According to r²SCAN+rVV10, C₆H₄ClIO₂S (P2₁/c) has a formation energy relative to the convex hull of 312 meV/atom, an atomisation energy per atom of 4.66 eV atom⁻¹, a density of 2.44 g/cm^3 and a DFT+SOC formation energy of -0.188 eV atom⁻¹.

According to DFT-r2SCAN, Sn₃GaCu₄Ca₂ (P-4m2) has an electronic density of states at the Fermi level N(E_F) of 0.37 per eV per atom.

At the DFT-r2SCAN level, Sc4Ni3Cu2 (C2/m) shows a theoretical energy band gap of 0.00 eV.

According to DFT-r2SCAN, Ca2NbPt4Ge3 (P-4m2) has an unscreened Drude ħω_p of 2.44 eV, a lowest of the three principal unscreened plasma energies of 2.16 eV, a lowest plasmon energy of 15.27 eV, a solar absorptivity of the opaque material of 49 %, a light transmittance τ_v of a 10 nm layer of 26 % and a hyperbolic bandwidth of 0.00 eV.

According to DFT-r2SCAN, In₂Zn₂Rh₃ (C2/m) has a NN Rh–Zn separation of 2.53 Å and a NN Rh–In separation of 2.67 Å.

According to DFT-r2SCAN, AuAgZr (Imm2) has a CIELAB lightness L* of 79, an a* value of -2, a b* (CIELAB color) of 4 and a C* (CIELAB color) of 5.

At the DFT-r2SCAN level, Cs₂SeO₃ (P-3m1) shows a valence-band hole effective mass within the ab plane of 5.1 m0 and a m_h* (∥ c) of 2.6 m0.

At the DFT-r2SCAN level, Zn₂AgCa₂P₃ (P6₃/mmc) shows an interband absorption onset energy of 1.44 eV, a solar absorptivity of the opaque material of 66 %, a light transmittance τ_v of a 10 nm layer of 46 %, a hyperbolic bandwidth of 0.00 eV and a mean ε2 over 800–2500 nm (interband only, no Drude term) of 0.31.

At the DFT-r2SCAN level, Mg4Ag5 (P63/mcm) shows a heat of formation of -0.13 eV atom⁻¹.

According to r²SCAN+rVV10, HfRa₂Se₂S₂ (I4/mmm) has an in-plane (ab) electron effective mass of 0.20 m0.

At the DFT-r2SCAN level, AlRu₂Sc (P4/mmm) shows an electronic density of states at the Fermi level N(E_F) of 0.87 per eV per atom.

At the DFT-r2SCAN level, Sc2SiS (Cmcm) shows an electron occupation of the 3d subshell per scandium atom of 2.0, an occupied Sc 3d band center relative to the Fermi level of -2.70 eV, an electron occupation of the 3p subshell per silicon atom of 3.1, an occupied Si 3p band center relative to the Fermi level of -3.38 eV, an electron occupation of the 3p subshell per sulfur atom of 4.8 and an occupied S 3p band center relative to the Fermi level of -5.17 eV.